1. inward Cl transport at the tetragonal MoSi₂(110) surface terminated by both Mo and Si, Cl at 1.9 atoms/nm², initial state the most stable surface site, final state the most stable site 2.15–4.3 Å beneath the surface: rev-vdW-DF2 (remark: not checked against measurements; a lower route may have been missed; the saddle leads to a state with a displaced host atom) overall activation energy (no ZPE) 9.46 eV, ZPE correction to E_a 0.02 eV, frequency factor at 300 °C 3.3e+11 s⁻¹
2. CuCl (110), ligand transfer Cl* + Zn(C2H5)2 → C2H5* + ZnCl(C2H5), which hands C2H5 to a top Cu atom (originally bonded to 3 Cl), surface unit cell of 1.60 nm²: rev-vdW-DF2//r²SCAN+rVV10 (remark: r2SCAN+rVV10 missed its lab check on barriers; other bonds change too; the product has a lower form; the saddle may be that of another motion; the whole slab distorted, so it may not be the real surface) overall energy barrier, desorption included (largest energy rise from any state to any later state) 1.19 eV
3. diffusion of subsurface C toward the Ti(0001) surface, 1.9 C/nm², subsurface (≤ 2.15 Å deep) → surface, most stable site of each: rev-vdW-DF2 (remark: this method missed its lab check; magnetic, but relaxed without spin) overall activation energy (no ZPE) 0.87 eV, ZPE correction to E_a -0.04 eV, frequency factor at 300 °C 1e+13 s⁻¹
4. fluorinated (1̄11) surface of monoclinic HfO₂ with 18.3 F atoms per nm², ligand transfer F* + Al(CH3)3 → CH3* + AlF(CH3)2, which hands CH3 to a top Hf atom (originally bonded to 5 F and 3 O; already with 1 CH3 in place of as many F), surface unit cell of 1.31 nm²: r²SCAN+rVV10 (remark: this method missed its lab check on barriers; a higher saddle may lie on the way; a surface atom is also pulled from its site; the product has a lower form; the starting surface has a lower form; the surface is metastable, as it has a lower form) overall energy barrier, desorption included (largest energy rise from any state to any later state) 2.61 eV
5. N penetration into Ru(101̄1), 10.6 nitrogen adatoms per square nanometer (7 per cell), all left on the surface but the most weakly bound, which moves from its best buried site no deeper than 2.15 Å to its best site 2.15 to 4.3 Å deep: rev-vdW-DF2 (remark: not checked against measurements) overall activation energy (no ZPE) 1.38 eV, ZPE correction to E_a -0.03 eV, frequency factor at 300 °C 8.9e+12 s⁻¹
6. amorphous InGaZnO4 with 6.9 OH per nm², reaction O-H* + W(NtBu)2(NMe2)2 → O-W(NtBu)2(NMe2)* + HNMe2 (first ligand exchange), 1.16 nm² cell: RPBE//r²SCAN+rVV10 (remark: r2SCAN+rVV10 missed its lab check on barriers; one patch of a glass that a learned potential made) overall activation energy (maximum energy increase from any state to any later state, including desorption) 1.71 eV
7. HfF₄ (100), ligand transfer F* + BBr3 → Br* + BFBr2, which hands Br to a top Hf atom (originally bonded to 6 F), surface unit cell of 1.52 nm²: HSE06-D3(BJ)//r²SCAN+rVV10 (remark: r2SCAN+rVV10 missed its lab check on barriers; a lower path may exist; a more strongly bound state lies off this path) overall energy barrier, desorption included (largest energy rise from any state to any later state) 0.31 eV
8. N in-diffusion at the Si-terminated (021) surface of C49-TiSi₂, axes a < c < b, the most weakly bound atom of an adsorbed layer of 4.9 N atoms/nm² (4 per cell), with the others left on the surface, from its most stable site up to 2.37 Å deep to that 2.37 to 4.73 Å deep: RPBE on rescaled rev-vdW-DF2 geometries (remark: not checked against measurements; the real surface would probably be partly covered by its own adatoms) overall activation energy (no ZPE) 2.55 eV
9. (100) ScF₃ at the fivefold site, ligand transfer F* + TiCl4 → Cl* + TiFCl3, which hands Cl to a top Sc atom (originally bonded to 5 F), surface unit cell of 1.62 nm²: rev-vdW-DF2//r²SCAN+rVV10 (remark: r2SCAN+rVV10 missed its lab check on barriers; a higher saddle may lie on the way; a lower path may exist; a more strongly bound state lies off this path) overall energy barrier, desorption included (largest energy rise from any state to any later state) 1.16 eV
10. Cl penetration into Mo(111), Cl at 1.9 atoms/nm², initial state the most stable surface site, final state the most stable site 2.15–4.3 Å beneath the surface: r²SCAN+rVV10 on rescaled rev-vdW-DF2 geometries (remark: not checked against measurements; the saddle leads to a state with a displaced host atom) overall activation energy (no ZPE) 9.04 eV
11. wurtzite-phase ZnO (101̄0) surface without adsorbates, etch step *OH + *OH → *O + H2O(g) (H2O forming from OH and a neighbouring OH; once the site has reacted with 2 HBr), 1.34 nm² supercell: RPBE//r²SCAN+rVV10 (remark: not checked against measurements; a higher saddle may lie on the way; includes a rearrangement after desorption; the initial surface may have a lower form) overall activation energy (maximum energy rise from any state to any later state, desorption included) 1.81 eV
12. hydroxylated monoclinic ZrO₂(1̄11) with 2.3 terminal OH, 2.3 bridging OH and 2.3 H₂O per nm², reaction O-H* + Sn(NMe2)4 → O-Sn(NMe2)3* + HNMe2 (first ligand exchange), surface cell area 1.33 nm²: rev-vdW-DF2//r²SCAN+rVV10 (remark: r2SCAN+rVV10 missed its lab check on barriers; a barrierless path may exist; a lower path may exist; the path ends above the lowest product, and the step's own rise may be far lower) overall activation energy, largest rise from any state to a later one, with desorption included 0.90 eV
13. hydroxylated MgO(111), with 13.1 bridging OH per nm², reaction O-H* + O-Mg(OH)* → (O)2Mg* + H2O (condensation; following O-H* + MgCp2 → O-Mg(C5H5)* + CpH and then O-Mg(C5H5)* + H2O → O-Mg(OH)* + CpH; the grafted Mg is bonded to one O and two OH of the surface), 0.91 nm² surface cell: RPBE//r²SCAN+rVV10 (remark: not checked against measurements; other bonds change too; the saddle may be that of another motion) overall activation energy (maximum energy increase from any state to any later state, including desorption) 1.97 eV
14. InF3(01-12), ligand transfer F* + BCl3 → Cl* + BFCl2, which hands Cl to a top In atom (originally bonded to 6 F; already with 2 Cl in place of as many F), 1.17 nm² cell: r²SCAN+rVV10 (remark: this method missed its lab check on barriers; other bonds change too; the product has a lower form; the saddle may be that of another motion) overall energy barrier, desorption included (largest energy rise from any state to any later state) 1.59 eV
15. outward diffusion of oxygen at the ε-TaN(101̄1) surface with N termination, 1.2 O/nm², subsurface (≤ 2.15 Å deep) → surface, most stable site of each: r²SCAN+rVV10 on rescaled rev-vdW-DF2 geometries (remark: not checked against measurements; metastable, as a structure with a displaced host atom lies lower) overall activation energy (no ZPE) 0.14 eV
16. O penetration into Ti₅Si₃(0001) (Si/Ti termination), O_ads → O_sub for the weakest-bound of 2 adatoms per cell (4.2 atoms nm⁻²), minimum-energy sites, subsurface site taken within the first 2.15 Å, coadsorbates staying on the surface: RPBE on rescaled rev-vdW-DF2 geometries (remark: not checked against measurements; the saddle leads to a state with another adatom moved) overall activation energy (no ZPE) 1.21 eV